Computed values

Q: What does HSE06 give for MgY2ScP (P4/mmm)?
A: The DOS near EF (about ±0.2 eV) is 0.718 states/eV per atom, the G_Hill is 42.25 GPa, the VRH Young's modulus is 103.1 GPa, the elastic modulus C11 is 148.8 GPa, the elastic modulus C12 is 12.28 GPa and the elastic modulus C13 is 20.96 GPa.

Task: estimate the GGA-PBEsol result for LiSr2AgO4 (P4/mmm) (uniaxial [001] strain of -1.5%).
Answer: strain energy per atom 1.717 meV atom⁻¹ and uniaxial stress (tension positive) -2.435 GPa